Relaxed structures from a DFT study of Sn substituting for Ni at the Σ9 (221)[1-10] symmetric tilt grain boundary in CsCl-type NiAl

They can include metastable forms and reference structures, such as a clean host or a free molecule. Learned potentials proposed many of the starting structures, and made any amorphous part.

A periodic cell (Al84Ni83Sn), relaxed in r2SCAN with the first 21 atoms held:
168
Lattice="6.075 6.075 0 -6.075 6.075 0 0 0 27.7289" pbc="T T T"
Al -4.05 4.291 0.31
Al 0 4.291 0.31
Al 4.05 4.291 0.31
Ni 0 2.107 1.282
Ni -4.05 6.519 1.345
Ni 0 6.519 1.345
Ni 4.05 6.519 1.345
Ni -2.025 8.182 1.282
Ni 2.025 8.182 1.282
Ni -2.025 4.365 26.165
Ni 2.025 4.366 26.165
Ni 0 10.44 26.165
Ni -4.05 5.968 26.339
Ni 0 5.968 26.339
Ni 4.05 5.968 26.339
Al -2.025 2.268 27.45
Al 2.025 2.268 27.45
Al 0 8.343 27.45
Al 0 0.327 27.491
Al -2.025 6.402 27.491
Al 2.025 6.402 27.491
Al -2.025 5.57 2.266
Al 2.025 5.57 2.266
Al 0 11.643 2.266
Al -2.025 2.732 2.734
Al 2.025 2.732 2.734
Ni -4.052 4.197 2.724
Ni -0.002 4.199 2.721
Ni 4.049 4.197 2.724
Al 0 8.805 2.735
Ni 0 1.572 3.636
Ni -2.026 7.649 3.639
Ni 2.026 7.649 3.64
Al 0 6.25 3.984
Al -4.05 6.25 3.982
Al 4.05 6.25 3.982
Ni -2.028 4.794 4.508
Ni 2.025 4.794 4.508
Ni -0.001 10.868 4.51
Al 0 3.508 5.005
Al -2.025 9.581 5.012
Al 2.024 9.581 5.012
Ni -2.025 2.153 5.406
Ni 2.023 2.153 5.405
Ni -0.001 8.226 5.409
Al -0.001 0.789 5.919
Al -2.026 6.863 5.923
Al 2.024 6.863 5.923
Ni -4.052 5.531 6.374
Ni -0.001 5.527 6.377
Ni 4.051 5.531 6.374
Al -2.029 4.172 6.873
Al 2.025 4.171 6.873
Al -0.002 10.243 6.877
Ni -0.002 2.819 7.349
Ni -2.026 8.888 7.364
Ni 2.021 8.889 7.364
Al -4.052 7.559 7.796
Al -0.002 7.556 7.797
Al 4.047 7.559 7.796
Ni -0.002 0.122 8.308
Ni -2.03 6.194 8.322
Ni 2.025 6.194 8.321
Al -4.057 4.844 8.736
Al -0.003 4.84 8.74
Al 4.051 4.845 8.736
Ni -2.036 3.537 9.246
Ni 2.031 3.537 9.246
Ni -0.003 9.608 9.26
Al -0.003 2.116 9.711
Al -2.024 8.179 9.742
Al 2.017 8.179 9.742
Ni -4.058 6.818 10.09
Ni -0.003 6.819 10.086
Ni 4.051 6.818 10.09
Al -2.036 5.579 10.857
Al 2.029 5.58 10.857
Al -0.003 11.665 10.863
Ni -4.062 4.116 11.028
Ni -0.002 4.108 11.032
Ni 4.057 4.116 11.028
Al -2.04 2.767 11.546
Al 2.031 2.767 11.546
Al -0.004 8.863 11.576
Ni -0.005 1.806 12.212
Ni -2.008 7.828 12.329
Ni 1.998 7.828 12.33
Ni -0.005 6.135 12.374
Ni -4.034 6.225 12.424
Ni 4.024 6.225 12.424
Al -3.869 3.901 13.422
Al 3.858 3.902 13.422
Al -0.005 3.828 13.569
Al -2 5.8 13.63
Al 1.991 5.801 13.63
Al -0.005 12.12 13.577
Al -0.005 7.689 14.061
Al -3.998 7.921 14.15
Al 3.988 7.921 14.151
Ni -4.083 5.675 15.136
Ni 4.075 5.675 15.136
Ni -2.062 4.01 15.175
Ni 2.052 4.01 15.175
Sn -0.005 10.037 15.215
Ni -0.004 5.617 15.253
Al -0.003 0.617 16.177
Al -2.045 6.569 16.159
Al 2.038 6.57 16.159
Al -0.003 3.38 16.626
Ni -4.075 7.947 16.606
Ni -0.002 7.937 16.61
Ni 4.07 7.948 16.606
Al -2.147 9.362 16.909
Al 2.141 9.363 16.907
Ni -1.981 4.531 17.573
Ni 1.978 4.532 17.573
Ni -0.001 10.589 17.635
Al -4.049 5.907 17.905
Al -0.003 5.913 17.921
Al 4.043 5.907 17.905
Ni -0.003 1.267 18.44
Ni -2.028 7.322 18.426
Ni 2.022 7.323 18.426
Al -2.021 2.56 18.93
Al 2.016 2.56 18.93
Al -0.003 8.618 18.948
Ni -0.002 3.914 19.343
Ni -2.024 10.005 19.362
Ni 2.02 10.005 19.362
Al -2.026 5.278 19.866
Al 2.021 5.278 19.866
Al -0.002 11.368 19.889
Ni -4.05 6.62 20.312
Ni -0.002 6.611 20.326
Ni 4.046 6.62 20.311
Al -0.002 1.896 20.811
Al -2.026 7.97 20.807
Al 2.021 7.97 20.807
Ni -2.032 3.246 21.284
Ni 2.026 3.246 21.284
Ni -0.003 9.322 21.301
Al -4.052 4.589 21.742
Al -0.003 4.58 21.735
Al 4.047 4.589 21.743
Ni -2.025 5.946 22.259
Ni 2.019 5.946 22.259
Ni -0.004 12.028 22.278
Al -4.049 7.296 22.678
Al -0.002 7.293 22.685
Al 4.045 7.296 22.678
Ni -0.002 2.534 23.194
Ni -2.024 8.611 23.193
Ni 2.02 8.611 23.193
Al -2.027 3.949 23.66
Al 2.024 3.949 23.66
Al -0.002 10.027 23.667
Ni -4.05 5.306 24.042
Ni -0.003 5.297 24.043
Ni 4.045 5.306 24.042
Al -0.002 0.496 24.763
Al -2.024 6.57 24.758
Al 2.021 6.57 24.758
Ni -4.051 8.038 24.975
Ni -0.002 8.04 24.979
Ni 4.045 8.038 24.975
Al -0.001 3.265 25.527
Al -2.026 9.343 25.526
Al 2.024 9.343 25.526

A periodic cell (Al84Ni83Sn), relaxed in r2SCAN with the first 21 atoms held:
168
Lattice="6.075 6.075 0 -6.075 6.075 0 0 0 27.7289" pbc="T T T"
Al -4.05 4.291 0.31
Al 0 4.291 0.31
Al 4.05 4.291 0.31
Ni 0 2.107 1.282
Ni -4.05 6.519 1.345
Ni 0 6.519 1.345
Ni 4.05 6.519 1.345
Ni -2.025 8.182 1.282
Ni 2.025 8.182 1.282
Ni -2.025 4.365 26.165
Ni 2.025 4.366 26.165
Ni 0 10.44 26.165
Ni -4.05 5.968 26.339
Ni 0 5.968 26.339
Ni 4.05 5.968 26.339
Al -2.025 2.268 27.45
Al 2.025 2.268 27.45
Al 0 8.343 27.45
Al 0 0.327 27.491
Al -2.025 6.402 27.491
Al 2.025 6.402 27.491
Al -2.026 5.575 2.271
Al 2.026 5.575 2.271
Al 0 11.649 2.271
Al -2.024 2.732 2.735
Al 2.023 2.732 2.734
Ni -4.051 4.199 2.728
Ni -0.002 4.2 2.724
Ni 4.047 4.199 2.728
Al 0 8.807 2.731
Ni -0.001 1.575 3.645
Ni -2.029 7.657 3.643
Ni 2.027 7.657 3.643
Al -4.05 6.252 3.991
Al -0.001 6.254 3.984
Al 4.049 6.252 3.991
Ni -2.026 4.801 4.516
Ni 2.023 4.801 4.516
Ni -0.001 10.875 4.516
Al -0.001 3.512 5.012
Al -2.028 9.589 5.02
Al 2.026 9.589 5.02
Ni -2.025 2.159 5.411
Ni 2.022 2.16 5.411
Ni -0.001 8.239 5.389
Al -0.002 0.788 5.929
Al -2.027 6.871 5.922
Al 2.024 6.87 5.923
Ni -4.049 5.529 6.398
Ni -0.002 5.529 6.381
Ni 4.045 5.528 6.397
Al -2.028 4.173 6.891
Al 2.022 4.173 6.891
Al -0.003 10.247 6.887
Ni -0.004 2.817 7.354
Ni -2.032 8.899 7.372
Ni 2.025 8.898 7.372
Al -4.055 7.565 7.799
Al -0.004 7.574 7.769
Al 4.048 7.564 7.799
Ni -0.003 0.121 8.326
Ni -2.033 6.206 8.312
Ni 2.025 6.206 8.312
Al -0.004 4.832 8.746
Al -4.068 4.843 8.77
Al 4.06 4.844 8.77
Ni -2.033 3.525 9.285
Ni 2.026 3.527 9.285
Ni -0.004 9.601 9.274
Al -0.004 2.123 9.736
Al -2.034 8.191 9.758
Al 2.025 8.191 9.759
Ni -0.004 6.845 10.024
Ni -4.085 6.868 10.094
Ni 4.077 6.869 10.094
Al -2.161 5.548 10.742
Al 2.152 5.549 10.744
Al -0.005 11.67 10.864
Ni -4.068 4.083 11.105
Ni -0.005 4.089 11.066
Ni 4.059 4.083 11.104
Al -2.032 2.785 11.627
Al 2.02 2.785 11.626
Al -0.006 8.965 11.626
Ni -0.006 1.733 12.311
Ni -4.084 6.208 12.415
Sn -0.007 6.179 12.397
Ni 4.069 6.211 12.414
Ni -2.032 7.785 12.355
Ni 2.017 7.788 12.361
Al -1.995 9.886 13.615
Al 1.982 9.887 13.617
Al -0.007 11.866 13.642
Al -0.006 3.65 13.739
Al -2.239 5.744 13.73
Al 2.227 5.747 13.732
Al -4.029 7.858 14.19
Al 4.018 7.858 14.191
Al 0.001 8.025 14.329
Ni -0.005 5.68 15.127
Ni -2.026 3.968 15.191
Ni 2.015 3.968 15.19
Ni -0.005 10.133 15.225
Ni -4.08 5.638 15.289
Ni 4.07 5.638 15.288
Al -0.004 0.533 16.187
Al -2.014 6.559 16.193
Al 2.006 6.558 16.195
Ni -4.046 7.958 16.635
Ni 4.04 7.958 16.636
Al -0.004 3.361 16.682
Ni -0.003 7.942 16.674
Al -2.023 9.422 16.663
Al 2.016 9.422 16.663
Ni -2.036 4.49 17.575
Ni 2.032 4.489 17.574
Ni -0.001 10.591 17.58
Al -4.053 5.905 17.912
Al -0.004 5.884 17.917
Al 4.047 5.904 17.912
Ni -0.004 1.282 18.437
Ni -2.02 7.348 18.43
Ni 2.014 7.347 18.432
Al -2.034 2.558 18.938
Al 2.028 2.558 18.939
Al -0.003 8.646 18.948
Ni -0.002 3.911 19.34
Ni -2.025 9.998 19.342
Ni 2.021 9.999 19.342
Al -2.026 5.279 19.855
Al 2.021 5.278 19.856
Al -0.003 11.363 19.861
Ni -4.047 6.617 20.308
Ni -0.002 6.615 20.308
Ni 4.042 6.617 20.309
Al -0.003 1.894 20.81
Al -2.026 7.971 20.807
Al 2.02 7.972 20.808
Ni -2.028 3.247 21.292
Ni 2.022 3.246 21.292
Ni -0.003 9.329 21.294
Al -4.052 4.587 21.732
Al -0.003 4.584 21.73
Al 4.045 4.586 21.732
Ni -2.028 5.943 22.254
Ni 2.02 5.943 22.254
Ni -0.004 12.018 22.258
Al -4.052 7.291 22.678
Al -0.003 7.293 22.678
Al 4.046 7.291 22.678
Ni -0.003 2.532 23.191
Ni -2.028 8.609 23.19
Ni 2.022 8.61 23.19
Al -2.027 3.949 23.66
Al 2.022 3.949 23.661
Al -0.002 10.025 23.663
Ni -4.052 5.3 24.042
Ni -0.003 5.3 24.04
Ni 4.046 5.3 24.042
Al -0.002 0.494 24.757
Al -2.027 6.569 24.756
Al 2.022 6.569 24.756
Ni -4.053 8.038 24.975
Ni -0.003 8.037 24.974
Ni 4.047 8.038 24.974
Al -0.001 3.266 25.525
Al -2.026 9.34 25.526
Al 2.024 9.34 25.526

A periodic cell (Al84Ni83Sn), relaxed in r2SCAN with the first 21 atoms held:
168
Lattice="6.075 6.075 0 -6.075 6.075 0 0 0 27.7289" pbc="T T T"
Al -4.05 4.291 0.31
Al 0 4.291 0.31
Al 4.05 4.291 0.31
Ni 0 2.107 1.282
Ni -4.05 6.519 1.345
Ni 0 6.519 1.345
Ni 4.05 6.519 1.345
Ni -2.025 8.182 1.282
Ni 2.025 8.182 1.282
Ni -2.025 4.365 26.165
Ni 2.025 4.366 26.165
Ni 0 10.44 26.165
Ni -4.05 5.968 26.339
Ni 0 5.968 26.339
Ni 4.05 5.968 26.339
Al -2.025 2.268 27.45
Al 2.025 2.268 27.45
Al 0 8.343 27.45
Al 0 0.327 27.491
Al -2.025 6.402 27.491
Al 2.025 6.402 27.491
Al -2.021 5.57 2.268
Al 2.025 5.569 2.268
Al -0.004 11.645 2.268
Al -2.025 2.727 2.735
Al 2.025 2.729 2.731
Ni -4.051 4.195 2.718
Ni -0.002 4.196 2.725
Ni 4.05 4.197 2.725
Al -0.001 8.802 2.736
Ni -0.004 1.573 3.648
Ni -2.021 7.647 3.648
Ni 2.025 7.644 3.639
Al 0.002 6.246 3.994
Al 4.048 6.246 3.994
Al -4.05 6.254 3.958
Ni -2.023 4.794 4.513
Ni 2.024 4.789 4.507
Ni -0.003 10.869 4.513
Al 0 3.507 5.009
Al -2.025 9.582 5.008
Al 2.024 9.577 5.002
Ni 2.025 2.135 5.408
Ni -2.025 2.157 5.412
Ni -0.001 8.231 5.413
Al -0.011 0.771 5.927
Al -2.015 6.846 5.927
Al 2.025 6.855 5.922
Ni -4.049 5.536 6.311
Ni 0.006 5.509 6.406
Ni 4.042 5.509 6.406
Al 2.024 4.141 6.871
Al -2.018 4.161 6.903
Al -0.009 10.236 6.903
Ni 0.02 2.787 7.331
Ni -2.048 8.862 7.331
Ni 2.022 8.897 7.337
Al -4.052 7.547 7.804
Al -0.003 7.57 7.794
Al 4.049 7.57 7.793
Ni 2.023 6.116 8.291
Ni -0.016 0.127 8.356
Ni -2.013 6.202 8.356
Al -4.052 4.889 8.618
Al -0.02 4.791 8.76
Al 4.066 4.791 8.76
Ni 2.024 3.536 9.279
Ni -2.088 3.577 9.381
Ni 0.061 9.653 9.383
Al 2.023 8.092 9.633
Al 0 2.139 9.726
Al -2.029 8.213 9.725
Ni 0.085 6.79 10.04
Ni 3.962 6.791 10.04
Ni -4.051 6.835 10.1
Al 2.023 5.566 10.924
Al -1.866 5.747 10.884
Al -0.164 11.822 10.885
Ni -0.017 4.098 11.109
Ni 4.064 4.098 11.109
Sn -4.052 4.154 11.287
Al -1.876 2.527 11.6
Al 2.022 2.798 11.608
Al -0.156 8.601 11.601
Ni 2.021 7.874 12.393
Ni 0.094 1.739 12.46
Ni 0.003 6.222 12.472
Ni 4.04 6.222 12.472
Ni -4.054 6.255 12.494
Ni -2.126 7.813 12.46
Al 0.013 3.859 13.62
Al -2.046 9.934 13.62
Al -2.038 5.735 13.669
Al 2.021 5.811 13.674
Al 0.005 11.809 13.669
Al 2.021 9.714 14.008
Al -4.053 7.924 14.227
Al -0.102 7.889 14.216
Al 4.146 7.889 14.216
Ni -2.005 4.001 15.237
Ni 2.022 4.032 15.212
Ni 0.001 5.671 15.248
Ni 4.043 5.672 15.248
Ni -0.027 10.076 15.237
Ni -4.053 5.677 15.263
Al -0.002 0.52 16.184
Al -2.028 6.595 16.184
Al 2.022 6.605 16.189
Ni -4.051 7.98 16.649
Ni -0.005 7.971 16.648
Ni 4.053 7.971 16.648
Al 0.004 3.367 16.668
Al -2.033 9.442 16.669
Al 2.023 9.439 16.79
Ni -2.013 4.529 17.593
Ni 2.025 4.514 17.578
Ni -0.013 10.604 17.593
Al -4.052 5.924 17.916
Al 0.002 5.916 17.91
Al 4.044 5.916 17.91
Ni -0.003 1.285 18.439
Ni -2.026 7.36 18.439
Ni 2.023 7.358 18.441
Al -2.027 2.579 18.943
Al 2.023 2.576 18.943
Al -0.002 8.654 18.942
Ni 0 3.932 19.344
Ni -2.027 10.007 19.344
Ni 2.024 10.017 19.358
Al -2.024 5.297 19.868
Al 2.023 5.293 19.861
Al -0.004 11.372 19.868
Ni -4.051 6.631 20.313
Ni 0 6.631 20.309
Ni 4.047 6.631 20.309
Al -0.003 1.909 20.811
Al -2.026 7.984 20.811
Al 2.023 7.984 20.813
Ni -2.028 3.261 21.296
Ni 2.022 3.259 21.293
Ni -0.002 9.336 21.296
Al -4.052 4.598 21.74
Al -0.002 4.597 21.734
Al 4.047 4.596 21.734
Ni -2.027 5.954 22.259
Ni 2.022 5.953 22.256
Ni -0.005 12.03 22.259
Al -4.052 7.301 22.681
Al -0.002 7.3 22.68
Al 4.047 7.3 22.68
Ni -0.003 2.542 23.191
Ni -2.027 8.617 23.191
Ni 2.022 8.616 23.193
Al -2.027 3.957 23.664
Al 2.023 3.956 23.662
Al -0.002 10.032 23.664
Ni -4.053 5.308 24.044
Ni -0.002 5.307 24.042
Ni 4.047 5.307 24.042
Al -0.002 0.5 24.758
Al -2.026 6.575 24.758
Al 2.023 6.574 24.758
Ni -4.053 8.042 24.976
Ni -0.003 8.042 24.976
Ni 4.047 8.041 24.976
Al -0.001 3.27 25.525
Al -2.026 9.345 25.525
Al 2.024 9.344 25.526

A periodic cell (Al84Ni83Sn), relaxed in r2SCAN with the first 21 atoms held:
168
Lattice="6.075 6.075 0 -6.075 6.075 0 0 0 27.7289" pbc="T T T"
Al -4.05 4.291 0.31
Al 0 4.291 0.31
Al 4.05 4.291 0.31
Ni 0 2.107 1.282
Ni -4.05 6.519 1.345
Ni 0 6.519 1.345
Ni 4.05 6.519 1.345
Ni -2.025 8.182 1.282
Ni 2.025 8.182 1.282
Ni -2.025 4.365 26.165
Ni 2.025 4.366 26.165
Ni 0 10.44 26.165
Ni -4.05 5.968 26.339
Ni 0 5.968 26.339
Ni 4.05 5.968 26.339
Al -2.025 2.268 27.45
Al 2.025 2.268 27.45
Al 0 8.343 27.45
Al 0 0.327 27.491
Al -2.025 6.402 27.491
Al 2.025 6.402 27.491
Al -2.024 5.589 2.277
Al 2.025 5.58 2.274
Al -0.001 11.663 2.277
Al -2.025 2.741 2.733
Al 2.025 2.737 2.736
Ni -4.051 4.212 2.721
Ni -0.001 4.205 2.732
Ni 4.048 4.205 2.732
Al -0.001 8.816 2.734
Ni 2.025 7.665 3.643
Ni -0.003 1.593 3.658
Ni -2.024 7.669 3.658
Al -4.05 6.265 3.996
Al 0.001 6.265 3.994
Al 4.048 6.265 3.994
Ni -2.021 4.823 4.524
Ni 2.024 4.808 4.517
Ni -0.007 10.898 4.524
Al 0 3.529 5.03
Al -2.027 9.604 5.03
Al 2.024 9.612 4.996
Ni -2.026 2.177 5.415
Ni 2.024 2.168 5.422
Ni -0.001 8.252 5.415
Al -0.002 0.809 5.946
Al -2.025 6.884 5.946
Al 2.024 6.884 5.921
Ni -4.051 5.539 6.405
Ni 0.004 5.554 6.403
Ni 4.043 5.554 6.403
Al -2.019 4.194 6.898
Al 2.023 4.189 6.894
Al -0.01 10.269 6.898
Ni 2.023 8.932 7.301
Ni 0.006 2.838 7.385
Ni -2.037 8.913 7.385
Al -4.053 7.565 7.814
Al -0.013 7.589 7.82
Al 4.057 7.589 7.82
Ni 2.022 6.23 8.303
Ni 0.002 0.135 8.352
Ni -2.034 6.21 8.353
Al -4.053 4.862 8.796
Al 0 4.879 8.778
Al 4.043 4.879 8.777
Ni 2.022 3.511 9.268
Ni -2.017 3.58 9.289
Ni -0.014 9.654 9.29
Al 2.022 8.258 9.61
Al 0.004 2.138 9.759
Al -2.037 8.213 9.759
Ni -4.053 6.869 10.128
Ni 0.013 6.891 10.152
Ni 4.031 6.89 10.151
Al 2.021 5.515 10.707
Al -2.022 5.621 10.88
Al -0.012 11.696 10.88
Ni 0.075 4.149 11.1
Ni 3.966 4.149 11.1
Ni 2.02 10.117 11.145
Al 2.019 2.769 11.639
Al -1.869 2.933 11.584
Al -0.168 9.009 11.586
Ni -0.002 1.714 12.344
Ni -2.036 7.789 12.344
Ni -4.057 6.185 12.45
Sn 2.018 7.743 12.398
Ni 0.006 6.19 12.512
Ni 4.029 6.19 12.511
Al -0.043 3.788 13.623
Al 2.018 5.412 13.591
Al -1.996 9.863 13.623
Al -2.042 5.76 13.655
Al 2.017 10.051 13.715
Al 0.002 11.835 13.655
Al -4.057 7.845 14.196
Al -1.787 1.79 14.264
Al -0.251 7.865 14.264
Ni 2.018 3.908 15.241
Ni -2.031 3.976 15.183
Ni -0.003 5.624 15.212
Ni 4.041 5.624 15.213
Ni -0.008 10.051 15.183
Ni -4.056 5.664 15.324
Al 2.019 6.546 16.121
Al -0.016 0.479 16.196
Al -2.02 6.553 16.196
Ni 0.009 7.931 16.64
Ni 4.032 7.932 16.64
Al -0.015 3.325 16.665
Ni -4.054 7.933 16.653
Al -2.02 9.4 16.665
Al 2.02 9.403 16.652
Ni -2.035 4.479 17.56
Ni 2.022 4.477 17.569
Ni 0.003 10.554 17.56
Al -4.055 5.885 17.922
Al 0.002 5.876 17.896
Al 4.038 5.876 17.896
Ni -0.011 1.258 18.438
Ni -2.023 7.333 18.437
Ni 2.02 7.323 18.402
Al -2.035 2.546 18.932
Al 2.021 2.545 18.94
Al 0.001 8.621 18.932
Ni -0.007 3.903 19.334
Ni -2.026 9.978 19.333
Ni 2.021 9.978 19.34
Al -2.029 5.266 19.848
Al 2.021 5.266 19.848
Al -0.005 11.341 19.849
Ni -4.054 6.604 20.314
Ni -0.004 6.601 20.298
Ni 4.046 6.601 20.299
Al -0.006 1.884 20.806
Al -2.027 7.959 20.806
Al 2.021 7.954 20.794
Ni -2.032 3.237 21.286
Ni 2.021 3.237 21.291
Ni -0.001 9.312 21.286
Al -4.054 4.573 21.729
Al -0.005 4.575 21.727
Al 4.047 4.574 21.727
Ni -2.032 5.933 22.25
Ni 2.02 5.933 22.244
Ni -0.003 12.008 22.25
Al -4.054 7.283 22.68
Al -0.003 7.282 22.673
Al 4.046 7.282 22.673
Ni -0.004 2.526 23.187
Ni -2.028 8.601 23.187
Ni 2.021 8.599 23.183
Al -2.028 3.942 23.657
Al 2.022 3.944 23.658
Al -0.003 10.017 23.657
Ni -4.054 5.291 24.041
Ni -0.005 5.294 24.039
Ni 4.047 5.294 24.039
Al -0.002 0.489 24.753
Al -2.028 6.564 24.753
Al 2.022 6.563 24.752
Ni -4.053 8.035 24.974
Ni -0.003 8.033 24.971
Ni 4.047 8.033 24.972
Al -0.001 3.262 25.524
Al -2.026 9.337 25.524
Al 2.024 9.335 25.523

A periodic cell (Al84Ni83Sn), relaxed in r2SCAN with the first 21 atoms held:
168
Lattice="6.075 6.075 0 -6.075 6.075 0 0 0 27.7289" pbc="T T T"
Al -4.05 4.291 0.31
Al 0 4.291 0.31
Al 4.05 4.291 0.31
Ni 0 2.107 1.282
Ni -4.05 6.519 1.345
Ni 0 6.519 1.345
Ni 4.05 6.519 1.345
Ni -2.025 8.182 1.282
Ni 2.025 8.182 1.282
Ni -2.025 4.365 26.165
Ni 2.025 4.366 26.165
Ni 0 10.44 26.165
Ni -4.05 5.968 26.339
Ni 0 5.968 26.339
Ni 4.05 5.968 26.339
Al -2.025 2.268 27.45
Al 2.025 2.268 27.45
Al 0 8.343 27.45
Al 0 0.327 27.491
Al -2.025 6.402 27.491
Al 2.025 6.402 27.491
Al -2.025 5.577 2.266
Al 2.024 5.577 2.267
Al 0 11.657 2.265
Al -2.026 2.74 2.73
Al 2.024 2.74 2.73
Ni -4.052 4.207 2.72
Ni -0.002 4.204 2.724
Ni 4.048 4.207 2.72
Al -0.001 8.816 2.728
Ni -0.001 1.589 3.64
Ni -2.024 7.661 3.637
Ni 2.023 7.661 3.637
Al -4.05 6.265 3.977
Al -0.001 6.262 3.981
Al 4.049 6.265 3.977
Ni -2.025 4.811 4.508
Ni 2.022 4.811 4.509
Ni -0.002 10.886 4.5
Al -0.001 3.523 5.013
Al -2.027 9.599 5.004
Al 2.026 9.599 5.004
Ni -2.028 2.169 5.404
Ni 2.026 2.169 5.404
Ni -0.001 8.247 5.395
Al -0.001 0.808 5.919
Al -2.023 6.883 5.919
Al 2.021 6.883 5.92
Ni -4.046 5.55 6.365
Ni -0.001 5.547 6.377
Ni 4.045 5.55 6.366
Al -2.024 4.19 6.875
Al 2.021 4.191 6.875
Al -0.002 10.273 6.855
Ni -2.028 8.918 7.348
Ni 2.023 8.918 7.348
Ni -0.002 2.834 7.362
Al -4.05 7.579 7.793
Al -0.002 7.585 7.789
Al 4.045 7.579 7.794
Ni -0.002 0.146 8.311
Ni -2.02 6.222 8.314
Ni 2.016 6.222 8.314
Al -4.044 4.877 8.732
Al -0.003 4.87 8.744
Al 4.039 4.877 8.732
Ni -0.002 9.663 9.204
Ni -2.024 3.555 9.255
Ni 2.019 3.555 9.255
Al -0.003 2.129 9.728
Al -2.031 8.222 9.712
Al 2.024 8.222 9.712
Ni -4.045 6.854 10.098
Ni -0.004 6.864 10.097
Ni 4.038 6.855 10.099
Al -2.023 5.601 10.834
Al 2.016 5.601 10.834
Al -0.004 11.695 10.83
Ni -0.003 4.11 11.031
Ni -4.04 4.151 11.031
Ni 4.034 4.151 11.031
Al -0.004 8.948 11.462
Al -2.034 2.806 11.583
Al 2.025 2.805 11.583
Ni -1.994 7.828 12.226
Ni 1.985 7.828 12.226
Ni -0.005 1.753 12.258
Ni -0.005 6.143 12.386
Ni -4.051 6.232 12.418
Ni 4.043 6.231 12.419
Al -0.005 3.854 13.527
Al -2.053 9.917 13.514
Al 2.043 9.917 13.514
Al -2.034 5.819 13.588
Al 2.025 5.82 13.588
Al -0.004 11.879 13.574
Al -0.005 7.948 13.834
Al -4.075 7.91 14.142
Al 4.064 7.91 14.142
Ni -1.978 4.024 15.126
Ni 1.968 4.024 15.126
Ni -4.121 5.663 15.081
Ni 4.113 5.663 15.08
Ni -0.004 5.763 15.108
Ni -0.005 10.06 15.1
Al -0.004 0.463 16.163
Al -2.17 6.323 16.175
Al 2.163 6.323 16.175
Sn -0.004 8.007 16.495
Al -0.003 3.323 16.556
Ni -4.036 7.936 16.592
Ni 4.031 7.936 16.592
Al -2.205 9.638 16.578
Al 2.199 9.638 16.58
Ni -1.937 4.438 17.627
Ni 1.933 4.439 17.628
Ni -0.001 10.526 17.571
Al -0.003 5.773 18.021
Al -4.071 5.921 17.959
Al 4.064 5.921 17.959
Ni -1.962 7.363 18.346
Ni 1.956 7.362 18.347
Ni -0.003 1.274 18.414
Al -2.053 2.493 18.937
Al 2.047 2.494 18.937
Al -0.003 8.669 19.132
Ni -2.047 9.983 19.304
Ni 2.042 9.983 19.304
Ni -0.002 3.826 19.393
Al -2.031 5.271 19.87
Al 2.025 5.271 19.87
Al -0.003 11.327 19.86
Ni -0.003 6.59 20.342
Ni -4.072 6.574 20.353
Ni 4.067 6.574 20.353
Al -0.002 1.85 20.823
Al -2.035 7.947 20.799
Al 2.029 7.947 20.8
Ni -2.02 3.213 21.278
Ni 2.014 3.213 21.279
Ni -0.003 9.318 21.402
Al -4.042 4.551 21.734
Al -0.003 4.559 21.747
Al 4.036 4.552 21.734
Ni -2.03 5.931 22.258
Ni 2.022 5.932 22.259
Ni -0.004 11.987 22.265
Al -4.052 7.278 22.692
Al -0.003 7.269 22.698
Al 4.047 7.278 22.691
Ni -0.002 2.514 23.202
Ni -2.028 8.595 23.2
Ni 2.023 8.595 23.2
Al -2.025 3.935 23.658
Al 2.021 3.935 23.658
Al -0.002 10.022 23.704
Ni -4.046 5.288 24.04
Ni 4.041 5.289 24.04
Ni -0.003 5.282 24.052
Al -0.002 0.486 24.762
Al -2.026 6.559 24.759
Al 2.023 6.559 24.759
Ni -4.05 8.032 24.979
Ni -0.003 8.03 24.989
Ni 4.045 8.032 24.979
Al -0.001 3.254 25.533
Al -2.029 9.334 25.534
Al 2.027 9.333 25.534
